Calculated properties

HSE06 hybrid DFT gives an H at an O vacancy site in amorphous In Hf oxide with In and Hf in the atomic ratio 5:1 (site with 3 In neighbours, averaged over 3 sites) (remark: a learned potential made the glass; not checked against measurements; in r2SCAN it would probably ionise first at some sites) a lowest elementary-step barrier for H leaving a metal to become a hydroxyl, charge +1 of 1.10 eV.

r2SCAN+rVV10 predicts that a single Br atom on free-standing monolayer 1H-WSe2 with two Se vacancies, one per face, as close together as possible (remark: r2SCAN+rVV10 missed the one such barrier measured; bonds of the sheet break open; new bonds form within the sheet; an electronic state is unsure) has an energy at the permeation saddle point (free-atom limit taken as zero) of 0.50 eV, a transition-state energy for passing through the sheet, relative to ½ Br2 of 1.66 eV and an energy relative to an adatom on the pristine sheet, at the transition state for passing through of 1.32 eV.

DD-PBE0 on HSE06 geometries gives F on O's site next to Nb on Zr's site in monoclinic ZrO2 (P21/c) (charge 0, spin 1, on the O site with 3 Zr at a mean 2.09 Å, about C1 symmetry, nucleus: Zr with 7 O at 2.06 to 2.27 Å, 3.38 Å from the atom with the most spin) (remark: not checked against measurements) a quadrupolar coupling constant of ⁹¹Zr of -22.5 MHz.

HSE06 (relaxed in HSE06) predicts that self-trapped holes (a peroxide at charge +2) in amorphous Ga-Zn oxide (Ga:Zn = 1:1) (in a few-Å radius around an O site at the VB edge (original nearest neighbors Ga 1.85 Å, Zn 1.92 Å, Zn 2.04 Å), E_F at the CB edge, perfect film as reference) (remark: a learned potential made the glass; not checked against measurements, and a related check on crystals missed; one site in one model; a lower form of another sort isn't counted) has a defect formation energy, q = +1 of 2.58 eV.

LAK on r2SCAN geometries predicts that a Zn atom (bonded to 4 O; 3.30 Å from the defect) at an O vacancy with one H 3.4 Å away (charge -1; as H on metal; the missing O was bonded to 2 Ga and 2 Zn; the metals nearest to the vacant site are Zn at 1.3 Å, Zn at 1.6 Å, Ga at 2.3 Å, In at 2.8 Å and Ga at 3.2 Å) in a-InGaZnO4 obtained at a quenching rate of 3 K ps⁻¹ (remark: such values missed their lab check; a learned potential made the glass; it may ionize in a larger cell; metals trap two of the electrons, and in HSE06 such forms are almost never as stable as charge +1) has a C_Q (e²qQ/h) of ⁶⁷Zn of -14.6 MHz.

PBEsol on HSE06 geometries predicts that the Cu_Si defect in zinc-blende SiC (polytype: 3C, defect charge: 0, total spin: 3/2, approx. defect point group: Td) has an integrated spin density summed over all C sites of 2.10 electrons, an integrated spin density summed over all Cu sites of 0.63 electrons and an integrated spin density summed over all Si sites of 0.26 electrons.

HSE06 ΔSCF on r2SCAN+rVV10 geometries predicts that a C atom (in C4F5; bonded to 2 C and F) of reacted hexafluorobutadiene (split into C4F5 (on Si) and F (on Si)) on Si(100)-(2×1), with one F on each dimer atom (coverage 0.85 per nm²) (remark: its lab check passed, but had no case like this; other products may be lower) has a binding energy E_b of the carbon 1s level with respect to the vacuum level of the surface without adsorbates (calibrated to one measured line) of 293.31 eV.

optB88-vdW on rev-vdW-DF2 geometries gives an ordered monolayer of the carboxylic acid C13H23F3O2 (R-COOH → RCOO* + H*, R = 12,12,12-trifluorododecyl, H* on a surface anion) on bare ZnO(10-10) in the wurtzite structure (molecules packed at 2.98 per nm², 1 to a cell) (remark: this kind of calculation missed its lab check; such changes were mostly too negative) a coating-induced work function change Δφ from the vacuum level shift under flat-band conditions of -0.16 eV.